Computed values

HfFe3 (No. 166)
functional: PET-OMat-S (machine-learned potential)
lowest optical phonon at the zone centre (negative if imaginary): 58.10 cm⁻¹